Computed values

c-Si, Pd interstitial defect (Pdᵢ), neutral charge state, defect density 1×10²⁰ cm⁻³; r2SCAN + T-matrix and Boltzmann transport (remark: this method missed its lab check; rough, as an atom is too loosely held to be harmonic); lattice thermal conductivity at 300 K with a boundary scattering length of 20 nm 13.9 W m-1 K-1; lattice thermal conductivity at 300 K with a boundary scattering length of 100 nm 28.1 W m-1 K-1; lattice thermal conductivity at 300 K with a boundary scattering length of 1000 nm 43.8 W m-1 K-1
gallium zinc oxide (amorphous, 5 Ga per 1 Zn), O atom (neighbours Ga at 1.81 Å (which has 4 O), Ga at 1.83 Å (4 O), Ga at 2.23 Å (5 O)), defect-free quenched configuration #6, spectral broadening 1 eV, measured ZnO peak used as the energy calibration standard; LAK with a full core hole on r2SCAN geometries (remark: not checked against measurements; a learned potential made the glass); O K-edge absorption cross section at the 1st of 3 peaks 1.00 Mb; oxygen K-edge photoabsorption cross section at peak 2 of 3 0.90 Mb; peak absorption cross section σ_peak at the oxygen K edge (3rd peak out of 3) 0.58 Mb
LiNbO3-type LiTaO₃, Ca dopant on a Ta site (CaTa); r²SCAN; unpaired electron count at charge +1 0.0; unpaired electron count at charge -2 1; unpaired electron count at charge -3 0.0
ferroelectric orthorhombic HfO₂, Sc–Ta defect pair (ScHf–TaHf), charge -1, spin 1/2, about C1 symmetry, nucleus: Sc with 7 O at 2.12 to 2.34 Å, part of the defect, 3.67 Å from the atom with the most spin; PBEsol on HSE06 geometries (remark: the electron may be partly the host's own); Voronoi atomic spin population ρ 0.002 electrons
gaseous CHFBrI, name: bromofluoroiodomethane; binary-encounter-Bethe (BEB) theory on G0W0 levels//ωB97X-D3(BJ) (remark: not checked against measurements); total cross section for ionization by electron impact at 12 eV 0.836 Å²; total cross section for ionization by electron impact at 15 eV 2.75 Å²; total cross section for ionization by electron impact at 20 eV 5.56 Å²; total cross section for ionization by electron impact at 30 eV 9.29 Å²; total cross section for ionization by electron impact at 50 eV 12.0 Å²; total cross section for ionization by electron impact at 70 eV 12.4 Å²
In on Al's site near the interface of Al2O3 on As-terminated In0.5Ga0.5As(001), 5.1 Å into the amorphous Al2O3 from interface 1, the upper As-terminated (001) face of In0.5Ga0.5As against Al2O3, at a site bonded to 5 O; HSE (remark: one site in one model; one charge is only metastable; the glass itself may hold the carrier; includes a wider rearrangement of the stack; not converged with the cell's size; this method missed its lab check); thermodynamic charge transition level ε(0/-1) referenced to the In₀.₅Ga₀.₅As valence band maximum 1.21 eV; conduction band minimum of In₀.₅Ga₀.₅As minus the (0/-1) charge transition level -0.69 eV; thermodynamic transition level ε(0/-1) relative to the valence band maximum of amorphous Al₂O₃ 5.08 eV; E_C − E_t (0/-1, a-Al₂O₃) 0.36 eV; thermodynamic charge transition level ε(0/-2) referenced to the In₀.₅Ga₀.₅As valence band maximum 0.78 eV; conduction band minimum of In₀.₅Ga₀.₅As minus the (0/-2) charge transition level -0.26 eV
2H-MoSe2 (P63/mmc) with N on 1% of the Se sites (3.2×10²⁰ cm⁻³), bulk layered crystal, periodic array of neutral dopants, at the undoped r2SCAN+rVV10 lattice, no spin-orbit coupling; r2SCAN on r2SCAN+rVV10 geometries (remark: not checked against measurements; its carriers are neither clearly free nor bound); energy of the conduction valley at 0.25 of the way from K to H relative to the band edge in the undoped host 0.179 eV; change upon doping in the energy offset from the CBM of the conduction valley at fractional position 0.25 on the path from K to H -0.051 eV; energy separation of the K valence valley below the VBM in the pristine host 0.322 eV
wurtzite GaN co-doped with Sr (8.33% of cation sites) and Zr (8.33% of cation sites), zero stress, one Ga₄₀Sr₄Zr₄N₄₈ special quasirandom structure (SQS), single-domain; HSE (remark: the same calculation in r2SCAN+rVV10 missed its lab check); piezoelectric coefficient d33 4.5 pm/V; piezoelectric coefficient d31 -2.1 pm/V; piezoelectric coefficient d15 -3.9 pm/V; substrate-clamped piezoelectric response d33,f along c 3.06 pm/V
MgZnO₂ (Pmc2₁), Fe dopant on a Mg site (FeMg), alloy with ordered site occupancies; r²SCAN; QTAIM charge of the Fe atom with the defect in the +1 charge state 1.75 e; QTAIM charge of the Fe atom with the defect in the 0 charge state 1.34 e
TiN(111)/orthorhombic Hf₀.₅Zr₀.₅O₂/TiN(111) stack with 5.6 additional O atoms per nm², O atom (bonded to 1 Mg at 2.09 Å, 2 Zr at 2.12 to 2.22 Å and 1 Hf at 2.12 Å; bonded to the added Mg; 3.8 Å into the orthorhombic Hf0.5Zr0.5O2 from the electrode's outer plane that the polarization points towards) at Mg on Hf's site (3.0 Å into the orthorhombic Hf0.5Zr0.5O2 from the electrode's outer plane that the polarization points towards) in a stack; r2SCAN ΔSCF (remark: atoms' shifts narrowly missed their lab check; one small model of the interface; the oxide has a head-to-head domain wall; the shift's zero is unsure by a few tenths of an eV); ΔBE O 1s vs. the mean reference line at 3 to 5.5 Å from the metal in pristine o-Hf₀.₅Zr₀.₅O₂ -0.08 eV
6-layer stack of BN in Ab Bc Ca Bc Ab Bc stacking, stacking listed bottom to top, anions in uppercase; r2SCAN+rVV10 (remark: not checked against measurements); layer-resolved CBM weight (layer 5, numbered bottom to top) 9 %; layer-resolved CBM weight (layer 6, numbered bottom to top) 2 %
initially bare tetragonal SrTiO3(001), TiO2-ended, after replacing 2.5 O per nm² by 2 Cl each, reaction O(surface) + 2 HCl(g) → 2 Cl(surface) + H2O(g), 1.21 nm² cell; RPA@PBEsol//r2SCAN+rVV10 (remark: not checked against measurements); coverage-averaged reaction energy, 0 → this coverage -1.74 eV
amorphous In-Ga-Zn oxide (In:Ga:Zn = 3:1:1), In atom (bonded to 6 O; 3.74 Å from the defect) at an O vacancy (charge +2; the missing O was bonded to 2 In, 1 Ga and 1 Zn; nearest metals Zn at 2.3 Å, In at 2.5 Å, In at 2.7 Å, Ga at 2.9 Å and In at 3.1 Å); r²SCAN (remark: such values missed their lab check, which had only other elements; a learned potential made the glass); C_Q(¹¹⁵In) 242 MHz; η_Q 0.16
amorphous mixed oxide of indium, gallium and zinc in the atomic proportions 4:1:1, O atom (neighbours Ga at 1.85 Å (which has 4 O), In at 2.06 Å (5 O), In at 2.14 Å (5 O); 2.33 Å from the defect) at an O vacancy (charge +2; the missing O was bonded to 2 In and 1 Ga; nearest metals In at 2.5 Å, Ga at 2.6 Å, In at 2.6 Å, In at 3.2 Å and In at 3.5 Å); LAK with a full core hole on r2SCAN geometries (remark: such values missed their lab check; a learned potential made the glass); O K-edge XANES onset shift (same atom, with defect minus without) 0.10 eV; centre-of-gravity shift of the O K-edge absorption spectrum with respect to the same atom in the defect-free cell -0.33 eV
cuprite Cu₂O, Zn–Zn defect pair (ZnCu–ZnCu), ground-state configuration in each charge state; HSE (remark: the supercell may bias an open shell's anisotropy; not checked against measurements); hydrostatic strain-induced shift in formation energy for charge state q = +1 at ΔV/V = -1.5%, with E_F at the valence band maximum 65 meV; hydrostatic strain-induced shift in formation energy for charge state q = +1 at ΔV/V = +1.5%, with E_F at the valence band maximum -68 meV; strain-induced change in formation energy of the defect in charge state +1 with the Fermi level at the valence band maximum, most favourable orientation, (001) biaxial strain of -2% 48 meV; strain-induced change in formation energy of the defect in charge state +1 with the Fermi level at the valence band maximum, most favourable orientation, (001) biaxial strain of +2% 24 meV; change in defect formation energy at -1% strain under uniaxial stress along [110] for charge state +1, most favorable orientation, Fermi level at the VBM 22 meV; change in defect formation energy at +1% strain under uniaxial stress along [110] for charge state +1, most favorable orientation, Fermi level at the VBM 1 meV
anatase TiO₂, Gd dopant on a Ti site (GdTi); DD-RSH-CAM (remark: a further charge may be stable; this method missed its lab check); most positive stable charge state 2 e; lowest stable charge state -1 e
4H-SiC, B–Ge defect pair (BC–GeSi), 4H polytype, charge +1, spin 1, on the hexagonal site of Si and the quasi-cubic site of C, about C1 symmetry, nucleus: C with 4 Si at 1.88 to 1.90 Å, 3.04 Å from the atom with the most spin; DD-PBE0 on HSE06 geometries (remark: the ground state is unsure); isotropic HFCC for ¹³C 4.94 MHz; b(¹³C) (where A∥ = a + 2b) 3.69 MHz; Voronoi atomic spin population ρ 0.080 electrons
TiN(100) slab, bare before N was replaced by 3 F at 1.4 per nm², recoil ejection of TiF2 from the surface, collective outward surface-normal recoil of 9.158 eV on TiF₂ with its co-shared ligands, 4 Ti-N and 4 F-Ti substrate bonds, Ti 1.79 Å below the highest atom, 0.71 nm² cell, 0 K, one trajectory; r2SCAN molecular dynamics; Δz of TiF₂ at 137.66 fs 3.51 angstrom; Δz of TiF₂ at 171.34 fs 4.01 angstrom; Δz of TiF₂ at 207.83 fs 4.51 angstrom
cubic Y2O3 (Ia-3), Ca on Y's site next to Zr on Y's site, charge +1, spin 1/2, on the Y site with 6 O at a mean 2.28 Å and the Y site with 6 O at a mean 2.28 Å, about C1 symmetry, nucleus: Zr with 6 O at 2.07 to 2.22 Å, part of the defect, 5.59 Å from the atom with the most spin; r2SCAN on HSE06 geometries; quadrupolar coupling constant of ⁹¹Zr 26.1 MHz; Voronoi atomic spin population ρ 0.000 electrons
cubic ZnS, C dopant on a S site (CS); r²SCAN (remark: this charge state isn't settled); nearest-neighbour C–S distance, charge state +4 1.69 angstrom; displacement of C from the lattice site in charge state +4 2.43 angstrom; nearest-neighbour C–S distance, charge state +3 1.77 angstrom; displacement of C from the lattice site in charge state +3 2.29 angstrom; nearest-neighbour C–S distance, charge state +2 1.72 angstrom; displacement of C from the lattice site in charge state +2 1.13 angstrom
adsorbate-free RuAl(110), ordered monolayer of the amine C10H6F17N (R-NH2 → RNH2*, R = 1H,1H,2H,2H-perfluorodecyl); BEEF-vdW on rev-vdW-DF2 geometries (remark: this kind of calculation missed its lab check; r2SCAN+rVV10's magnetism here may be an artefact); SAM packing density with the lowest energy per adsorbate (2.28 vs 2.66 vs 3.19) 2.28 molecules/nm²
clean (0001) surface of β-Si₃N₄, surface Si atom (bonded to 3 N, and to C of the adsorbate; 0.2 Å below the adsorbate-free surface's top heavy atom) beside intact adsorbed GaEt3, adsorption density 0.67 nm⁻²; PBEsol ΔSCF on r2SCAN+rVV10 geometries (remark: its lab check passed, but had no case like this; the surface is metastable, as it has a lower form; partly dissociated, with a bond stretched by over 18%; at best metastable, as a reacted form is lower); binding energy E_b of the silicon 2p3/2 level with respect to the vacuum level of the surface without adsorbates (calibrated to one measured line) 106.09 eV; E_B(Si 2p3/2) − E_B(substrate Si 2p3/2) -0.64 eV
isolated Cr adatom on a 1T-PtS₂ monolayer; transition-state theory on HSE06//r2SCAN+rVV10 with r2SCAN+rVV10's prefactor (remark: the same calculation in r2SCAN+rVV10 missed its lab check on barriers); single-path hopping rate in the most favourable direction at 25 °C 2.1e+09 s⁻¹; single-path hopping rate in the most favourable direction at 100 °C 9.1e+09 s⁻¹; single-path hopping rate in the most favourable direction at 250 °C 4.8e+10 s⁻¹; single-path hopping rate in the most favourable direction at 400 °C 1.2e+11 s⁻¹
amorphous mixed oxide of indium, gallium and zinc in the atomic proportions 1:3:6, O atom (neighbours Ga at 1.84 Å (which has 4 O), Ga at 1.89 Å (4 O), Zn at 2.01 Å (5 O)), defect-free quenched configuration #5, spectral broadening 1 eV, measured ZnO peak used as the energy calibration standard; r2SCAN with a full core hole (remark: not checked against measurements; a learned potential made the glass); O K-edge absorption cross section at the 1st of 2 peaks 1.13 Mb; oxygen K-edge photoabsorption cross section at peak 2 of 2 0.50 Mb